Task: estimate the ωB97M-V//ωB97X-D3(BJ) result for the gas-phase ion-pair formation e⁻ + Zr(SH) → Zr⁺ + SH⁻ + e⁻ (remark: not checked against measurements; a ground state's spin is unsure; an atom's spin-orbit lowering may be too small; the neutral has a lower form).
Answer: minimum energy thermochemically required for the reaction at 0 K 7.71 eV

Task: estimate the DFT (r2SCAN) result for Mo_Hf in baddeleyite-type hafnia (μ_tot(q = -3) = 1 μB, μ_tot(q = -4) = 0 μB, q = -3 in a metastable atomic configuration) (remark: one charge is never the lowest (negative U); one charge would lose its carrier to a band).
Answer: mass-weighted displacement ΔQ between charge states -3 and -4 2.78 amu^½ Å and maximum atomic displacement between charge states -3 and -4 0.22 Å

Q: What does DFT (r2SCAN) give for interstitial Pt in HfZrO4 in Pc (an ordered alloy, in the lowest form on its migration path) (remark: a rival form or path lies close; not checked against measurements)?
A: The algebraically smallest eigenvalue of Pij, the elastic dipole tensor, in the 0 charge state (positive if the crystal expands) is 23.2 eV, the second-largest principal component of the elastic dipole tensor for charge state 0 (positive if the defect expands the lattice) is 30.2 eV and the maximum eigenvalue of the elastic dipole tensor Pij for q = 0 (positive = expansive) is 35.7 eV.

Q: What does r2SCAN+rVV10 give for wurtzite Al0.67Sc0.33N with Gd on 8.33% of the cation sites (stress-free, one quasi-random Al28Sc16Gd4N48 cell)?
A: The basal-plane static dielectric constant at fixed strain is 10.23 and the static dielectric tensor component ε33 at fixed strain is 13.92.

Q: What does transition-state theory on r2SCAN+rVV10 give for one Xe atom in silicon oxycarbide (amorphous, 9 at% C, 0 at% H, model formula Si₄₂C₁₀O₆₄) (at one supercell's bottleneck, ringed by 6 Si, 1 C and 5 O atoms and centred 1.78 Å from the nearest atom of the empty host, with a closest Xe–O contact of 2.57 Å) (remark: not checked against measurements; the glass is a bond-switching model; may hold only below about 10^3 Pa; uncertain by an order of magnitude or more; a real film may be far more permeable)?
A: The decadic logarithm of the gas permeability coefficient in mol·m⁻¹·s⁻¹·Pa⁻¹ for that cell at infinite dilution and 25 °C is -113.1.

Q: What does CCSD(T)//ωB97X-D3(BJ) give for the gas-phase dissociative electron attachment e⁻ + Mo(O)Et → MoO⁻ + C2H5 (remark: not checked against measurements; some of this molecule's thresholds have a large triples correction; a ground state's spin is unsure)?
A: The minimum energy thermochemically required for the reaction at 0 K is 1.50 eV.

Q: What does ωB97M-V//ωB97X-D3(BJ) give for gas-phase negative ion formation via e⁻ + MoBr(CO)₃ → Mo(CO)₃⁻ + Br (remark: not checked against measurements; unsure, as CCSD(T) disagrees)?
A: The minimum energy thermochemically required for the reaction at 0 K is 2.04 eV.

Task: estimate the DFT-PBEsol result for rock-salt MgO with 1 Be for Mg in 16 formula units ((001) film at +2% biaxial strain, space group Cm, pseudocubic axes a ≤ b) (remark: the same calculation in r2SCAN+rVV10 missed its lab check; r2SCAN+rVV10 missed a lab check of how strain shifts anatase's soft mode).
Answer: frequency of the soft mode polarized along a 343 cm⁻¹, frequency of the soft mode polarized along b 343 cm⁻¹, ω_soft (E ∥ c) 400 cm⁻¹, Δε_soft/ε_ion along a 0.12, soft-mode fraction of the ionic dielectric constant along b 0.12 and Δε_soft/ε_ion along c 0.13

Q: What does hybrid DFT (HSE06) give for interstitial H near the interface of Hf0.5Zr0.5O2/SiO2 on Si(001) (1.5 Å into the amorphous Hf0.5Zr0.5O2 from interface 3, the second interface of SiO2 with Hf0.5Zr0.5O2, bonded to 1 O at charge +1, bonded to 1 Hf at charge -1) (remark: one site in one model)?
A: The net spin moment of the cell at charge +1 is 0.00 μ_B, the minimum bond length at the H atom (H–O bond), charge state +1 is 0.970 Å and the partial charge of the hydrogen atom from intrinsic atomic orbitals, charge state +1 is 0.42 e.

Q: What does harmonic transition-state theory on optB88-vdW//rev-vdW-DF2 give for the reaction BHCl2* → BCl2* + H* on Ru(0001) (remark: the same calculation in rev-vdW-DF2 missed its lab check on barriers)?
A: The log10 of the rate constant of the forward reaction in s⁻¹ at 200 °C is 12.2, the log10 of the rate constant of the forward reaction in s⁻¹ at 300 °C is 12.4, the log10 of the rate constant of the forward reaction in s⁻¹ at 400 °C is 12.6, the 300 °C reverse rate constant per site at unit coverages, log10(k/s⁻¹) is 12.2 and the log10 of the reactive sticking probability at 300 °C is 0.0.

Q: What does B2GP-PLYP-D3(BJ)//ωB97X-D3(BJ) give for gaseous RuMe3⁺ (triplet, cation of: trimethylruthenium) (remark: the singlet is spin-contaminated, so the true gap is probably about twice this)?
A: The relative electronic energy of the singlet (triplet = 0) is 0.38 eV.

Q: What does harmonic transition-state theory on rev-vdW-DF2 give for the reaction Co(CH₃N(CH₂)CH₂CH₂N(CH₃)CH₃)* → Co* + CH₃N(CH₂)CH₂CH₂N(CH₃)CH₃* on Al/Co-terminated CoAl(110) (remark: this method missed its lab check on barriers; the program warned about an electronic state; DFT didn't follow the whole path; the saddle is mainly another motion than the bond's breaking)?
A: The log10 of the rate constant of the forward reaction in s⁻¹ at 200 °C is -1.9, the log10 of the rate constant of the forward reaction in s⁻¹ at 300 °C is 0.8, the log10 of the rate constant of the forward reaction in s⁻¹ at 400 °C is 2.8 and the 300 °C reverse rate constant per site at unit coverages, log10(k/s⁻¹) is 3.3.

Task: estimate the r2SCAN with half a core hole result for an O atom (neighbours In at 2.04 Å (which has 5 O), In at 2.07 Å (5 O), In at 2.16 Å (5 O); 2.89 Å from the defect) at an O vacancy (charge 0; the missing O was bonded to 4 In; nearest metals In at 1.6 Å, In at 2.1 Å, In at 2.1 Å and In at 2.7 Å) in amorphous In2O3 (1 eV broadening, energy scale calibrated to ZnO's measured peak) (remark: such values missed their lab check; a learned potential made the glass; it may ionize in a larger cell).
Answer: O K-edge onset energy (σ = 0.25 Mb) 530.95 eV, O K-edge XAS centroid (528–548 eV) 538.23 eV, O K-edge XANES peak energy (peak 1 of 3) 533.0 eV, O K-edge NEXAFS peak energy (2nd peak out of 3) 537.0 eV and oxygen K-edge NEXAFS peak position (3rd peak out of 3) 543.7 eV

Task: estimate the r2SCAN-D4//ωB97X-D3(BJ) result for the gas-phase EI fragmentation NbOCl₂ + e⁻ → [NbOCl]⁺ + Cl + 2e⁻ (remark: not checked against measurements).
Answer: minimum energy thermochemically required for the reaction at 0 K 12.79 eV

Q: What does scalar-relativistic PBE0 give for an isolated pair of neutral Ne and Rh atoms (lowest electronic state found, head-on collision, by centre-of-mass energy) (remark: not checked against measurements)?
A: The turning-point distance for a collision energy of 1 eV is 2.019 Å, the turning-point distance for a collision energy of 3 eV is 1.709 Å, the turning-point distance for a collision energy of 10 eV is 1.430 Å, the turning-point distance for a collision energy of 30 eV is 1.190 Å, the turning-point distance for a collision energy of 100 eV is 0.921 Å and the turning-point distance for a collision energy of 300 eV is 0.688 Å.

Task: estimate the RPBE + a wind-force scattering model result for the exchange of a solute Ga atom with a neighboring Cu vacancy in copper in No. 225 (2.53 Å hop along (0, 0.5, 0.5) in fractional coordinates) (remark: the same calculation in r2SCAN missed its lab check).
Answer: electron-wind parameter K = ρZ_wind for I ∥ jump vector, counted negative when the wind drives the atom along the electron flow -181 μΩ-cm

Q: What does r2SCAN + transition-state theory give for interstitial H in non-crystalline In-Ga oxide of metal ratio In:Ga = 1:2 (mean over samples) (remark: a learned potential made the glass; the activation energy is too high, to judge by measurements)?
A: The log10 D (cm²/s) at 100 °C, q = +1 is -19.0, the log10 D (cm²/s) at 200 °C, q = +1 is -15.3, the log10 D (cm²/s) at 300 °C, q = +1 is -12.9 and the log10 D (cm²/s) at 400 °C, q = +1 is -11.2.

Task: estimate the scalar-relativistic CCSD(T) result for a pair of neutral Al and Ge atoms in vacuum (zero of energy at infinitely separated atoms, lowest electronic state obtained) (remark: not checked against measurements).
Answer: potential energy of interaction with the atoms 0.2 Å apart 7956.7 eV, potential energy of interaction with the atoms 0.25 Å apart 4997.1 eV, potential energy of interaction with the atoms 0.3 Å apart 3269.4 eV, potential energy of interaction with the atoms 0.35 Å apart 2210.8 eV, potential energy of interaction with the atoms 0.4 Å apart 1542.5 eV and potential energy of interaction with the atoms 0.45 Å apart 1113.0 eV

Q: What does PBEsol on HSE06 geometries give for Ni_Si in 4H-silicon carbide (4H polytype, charge +1, spin 1/2, on the hexagonal site of Si, about Cs symmetry, nucleus: Ni with 4 C at 1.92 to 1.94 Å, part of the defect and with the most spin)?
A: The ∫(ρ↑ − ρ↓) dV over the atom's Voronoi cell is 0.419 electrons.

Task: estimate the transition-state theory on r2SCAN+rVV10 result for the reaction HfCl4 → HfCl3* + Cl* at a full inhibitor layer of benzaldehyde (bound by benzaldehyde → C7H5O* + ½ H2; 2.0 per nm²), less one molecule per cell, on bare W(110) (1.48 nm² cell, gas at 10 Pa) (remark: not checked against measurements; with estimated vibrations).
Answer: log10 of the forward prefactor in s⁻¹ at 250 °C, with the adsorbed state as the initial state 13.1 and log10(k/s⁻¹) from the adsorbed state at 250 °C 11.9

Q: What does RPBE at r2SCAN's lattice give for the (N_C–As_C) defect complex in diamond (carbon) (charge 0, Cs symmetry, local vibrational mode: the only one found about its light atoms) (remark: further local modes may be missing)?
A: The mode frequency (harmonic) is 1468 cm⁻¹.

Task: estimate the LAK + Boltzmann transport with a constant mean free path result for filled skutterudite LaOs₄P₁₂ (geometry optimized at the r²SCAN level) (remark: not checked against measurements).
Answer: orbital MR (B ⊥ I, Bλ = 100 T nm, three-axis average) 0.73 %, orbital MR (B ⊥ I, Bλ = 1000 T nm, three-axis average) 29 %, ordinary (orbital) longitudinal magnetoresistance averaged over three axes at a field–mean-free-path product of 100 T nm 0.50 % and ordinary (orbital) longitudinal magnetoresistance averaged over three axes at a field–mean-free-path product of 1000 T nm 21 %

Task: estimate the DFT-PBEsol result for the ledge along [010] on the (100)-oriented surface of titanium nitride in No. 225 (stepped (601) face without reconstruction, monolayer steps, 12.6 Å terrace width, 4-coordinate N atom counting bonds up to 2.53 Å).
Answer: z − z_bulk (z along the outward normal of the vicinal surface) 0.06 Å and mean bond-length relaxation (d − d_bulk)/d_bulk -0.5 %

Q: What does DFT (r2SCAN) give for V_Sc in L12 scandium trialuminide (remark: not checked against measurements)?
A: The relaxation volume is -6.0 Å^3, the strain derivative of the formation energy under tensile biaxial strain in the (001) plane is 56 meV/% and the formation energy change per unit tensile strain under [100] uniaxial stress is 23 meV/%.